compound; space group; method; phonon-limited basal-plane resistivity at room temperature [uOhm cm]; ρ_ph(300 K) along c [uOhm cm]; electron-phonon coupling strength λ; electronic mean free path at room temperature [nm]
Ca2RuN2; I4/mmm; r²SCAN; 30.14; 35.29; 0.250; 9.713